Simulation summary

We ran PBE+D3(BJ) on wurtzite InSb in P63mc (+0.75% shear strain between [1-100] and [11-20]) and found that its strain-induced change in total energy is 0.089 meV atom⁻¹ and its stress in shear is 0.123 GPa.
When tetragonal GeN8Si5 in I-4, no. 82 ((100) biaxial strain, ε_∥ = +2.25%, ε_⊥ = 0) is calculated with PET-MAD-S 1.6 (machine-learned potential), the strain-induced change in total energy is 17.11 meV atom⁻¹ and the average in-plane stress (σ_xx + σ_yy)/2 (tensile > 0) is 11.95 GPa.
When a sheet of HfSTe (+0.5% biaxial strain in its plane) is calculated with MACE-MPA-0 (machine-learned potential), the strain-induced change in total energy is 0.401 meV atom⁻¹ and the avg. in-plane σ_2D (tension > 0) is 0.301 N/m.
When monoclinic C4HfMo2Zr in C2/m, no. 12 (-2.4% (001) biaxial strain) is calculated with MACE-MPA-0 (machine-learned potential), the strain-induced change in total energy is 26.77 meV atom⁻¹ and the average in-plane stress (σ_xx + σ_yy)/2 (tensile > 0) is -16.09 GPa.
We ran PBE+D3(BJ) on hexagonal In2SSe in P-6m2, no. 187 (+0.75% (0001) biaxial strain) and found that its strain-induced change in total energy is 0.755 meV atom⁻¹ and its average in-plane stress (σ_xx + σ_yy)/2 (tensile > 0) is 0.591 GPa.
We ran PET-OMat-S+D3(BJ) (machine-learned potential) on hexagonal MoSSe in P63mc, no. 186 (+0.8% uniaxial deformation along [1-100]) and found that its strain-induced change in total energy is 0.626 meV atom⁻¹ and its longitudinal stress in uniaxial tension (+) or compression (−) is 1.369 GPa.
We ran PET-OMat-S (machine-learned potential) on tetragonal AlCoCuTi in P4mm, no. 99 (+1.6% (001) biaxial strain) and found that its strain-induced change in total energy is 2.341 meV atom⁻¹ and its average in-plane stress (σ_xx + σ_yy)/2 (tensile > 0) is 1.691 GPa.
We ran MACE-MPA-0 (machine-learned potential) on tetragonal Ba2O8Si2Ti in P4bm, no. 100 (+1.5% (001) biaxial strain) and found that its strain-induced change in total energy is 4.575 meV atom⁻¹ and its average in-plane stress (σ_xx + σ_yy)/2 (tensile > 0) is 3.172 GPa.
We ran rev-vdW-DF2 on rhombohedral AuIn2SbSn2 in R3m, no. 160 ((0001) biaxial strain, ε_∥ = +2.4%, ε_⊥ = 0) (remark: doubtful) and found that its strain-induced change in total energy is 8.225 meV atom⁻¹.
When tetragonal Mo4W in I4/m, no. 87 ((100) biaxial strain, ε_∥ = +1.5%, ε_⊥ = 0) is calculated with PET-OMat-S (machine-learned potential), the strain-induced change in total energy is 12.58 meV atom⁻¹ and the average in-plane stress (σ_xx + σ_yy)/2 (tensile > 0) is 8.196 GPa.
We ran CHGNet 0.3.0 (machine-learned potential) on tetragonal O2RuS2Sr2 in I4/mmm, no. 139 (-1.5% (110) biaxial strain) and found that its strain-induced change in total energy is 2.937 meV atom⁻¹ and its average in-plane stress (σ_xx + σ_yy)/2 (tensile > 0) is -1.739 GPa.
When CdI2-type HfS2 (+2% uniaxial deformation along [1-100]) is calculated with MACE-MPA-0+D3(BJ) (machine-learned potential), the strain-induced change in total energy is 3.770 meV atom⁻¹ and the longitudinal stress in uniaxial tension (+) or compression (−) is 2.780 GPa.
When cubic HfO4Si in F-43m, no. 216 (-3.6% strain along [111], no Poisson relaxation) is calculated with PET-OMat-S (machine-learned potential), the strain-induced change in total energy is 13.68 meV atom⁻¹ and the longitudinal stress in uniaxial tension (+) or compression (−) is -5.210 GPa.
When rhombohedral InN5Sc4 in R-3m, no. 166 (+1.5% uniaxial deformation along [11-20]) is calculated with PET-MAD-S 1.6 (machine-learned potential), the strain-induced change in total energy is 2.899 meV atom⁻¹ and the longitudinal stress in uniaxial tension (+) or compression (−) is 5.310 GPa.
We ran MACE-MPA-0 (machine-learned potential) on CoPt2Ni3 in Cm (+0.8% biaxial strain in the (100) plane) and found that its strain-induced change in total energy is 1.242 meV atom⁻¹ and its average in-plane stress (σ_xx + σ_yy)/2 (tensile > 0) is 1.908 GPa.
When rhombohedral BiNaS2 in R-3m, no. 166 ((0001) biaxial strain, ε_∥ = -1.5%, ε_⊥ = 0) is calculated with PET-OMAD-S (machine-learned potential), the strain-induced change in total energy is 3.704 meV atom⁻¹ and the average in-plane stress (σ_xx + σ_yy)/2 (tensile > 0) is -1.722 GPa.
When trigonal CaCd2P2 in P-3m1, no. 164 (-0.8% uniaxial deformation along [11-20]) is calculated with MACE-MPA-0 (machine-learned potential), the strain-induced change in total energy is 0.391 meV atom⁻¹ and the longitudinal stress in uniaxial tension (+) or compression (−) is -0.679 GPa.
When orthorhombic MoO3 in Cmcm, no. 63 (-1.2% uniaxial deformation along [001]) is calculated with rev-vdW-DF2, the strain-induced change in total energy is 1.442 meV atom⁻¹ and the longitudinal stress in uniaxial tension (+) or compression (−) is -3.018 GPa.
When tetragonal AsTa in I41md, no. 109 ((110) biaxial strain, ε_∥ = +3%, ε_⊥ = 0) is calculated with PET-OMat-S (machine-learned potential), the strain-induced change in total energy is 38.54 meV atom⁻¹ and the average in-plane stress (σ_xx + σ_yy)/2 (tensile > 0) is 10.94 GPa.
We ran LDA on orthorhombic Ge4Pb2SiSn in Amm2, no. 38 (-1.5% (010) biaxial strain) and found that its strain-induced change in total energy is 4.483 meV atom⁻¹ and its average in-plane stress (σ_xx + σ_yy)/2 (tensile > 0) is -1.826 GPa.
When orthorhombic AlCoNiPt in Pmmm, no. 47 (-1% uniaxial deformation along [001]) is calculated with EAM (force field), the strain-induced change in total energy is 0.226 meV atom⁻¹ and the longitudinal stress in uniaxial tension (+) or compression (−) is -0.542 GPa.
When ScIn3Al2N6 in Cm (+2.4% shear strain between [100] and [010]) is calculated with GGA-PBEsol, the strain-induced change in total energy is 1.409 meV atom⁻¹ and the stress in shear is 1.398 GPa.
We ran rVV10 on a sheet of GeSb2Se2Te2 (+1.5% uniaxial strain along a shortest lattice vector) and found that its strain-induced change in total energy is 1.096 meV atom⁻¹ and its uniaxial stress (tension positive) is 1.086 N/m.
When Ca4ZnO5 in I4/mmm (+1.5% uniaxial strain along [001]) is calculated with GGA-PBE, the strain-induced change in total energy is 1.421 meV atom⁻¹ and the longitudinal stress in uniaxial tension (+) or compression (−) is 2.364 GPa.
We ran GGA-PBEsol on hexagonal C2NbTa in P-6m2, no. 187 (+3% uniaxial deformation along [11-20]) (remark: doubtful) and found that its strain-induced change in total energy is 0.343 meV atom⁻¹.
We ran PET-MAD-S 1.6 (machine-learned potential) on CuGaCd in Pmmm (-2.25% biaxial strain in the (001) plane, other dimensions held) and found that its strain-induced change in total energy is 13.07 meV atom⁻¹ and its average in-plane stress (σ_xx + σ_yy)/2 (tensile > 0) is -5.526 GPa.
When delafossite CuInO2 (+1% (10-10) biaxial strain) is calculated with r²SCAN, the strain-induced change in total energy is 2.230 meV atom⁻¹ and the average in-plane stress (σ_xx + σ_yy)/2 (tensile > 0) is 2.748 GPa.
We ran r²SCAN on a 2D sheet of GaSe (biaxially strained in plane by +2%) and found that its strain-induced change in total energy is 7.005 meV atom⁻¹ and its avg. in-plane σ_2D (tension > 0) is 1.861 N/m.
When orthorhombic tridymite (O2Si) in C2221, no. 20 (+2% uniaxial deformation along [010]) is calculated with PET-OMat-S (machine-learned potential), the strain-induced change in total energy is 1.286 meV atom⁻¹ and the longitudinal stress in uniaxial tension (+) or compression (−) is 1.284 GPa.
We ran CHGNet 0.3.0 (machine-learned potential) on Nb3CrN4 in Imm2 (-1.5% biaxial strain in the (010) plane, other dimensions held) and found that its strain-induced change in total energy is 9.533 meV atom⁻¹ and its average in-plane stress (σ_xx + σ_yy)/2 (tensile > 0) is -9.541 GPa.
We ran GGA-PBE on SiC in Pmm2 (+2.4% biaxial strain in the (010) plane) (remark: doubtful) and found that its strain-induced change in total energy is 14.03 meV atom⁻¹.
We ran LDA on hexagonal AlInS3 in P63/mmc, no. 194 (-1% uniaxial deformation along [11-20]) and found that its strain-induced change in total energy is 0.419 meV atom⁻¹ and its longitudinal stress in uniaxial tension (+) or compression (−) is -0.679 GPa.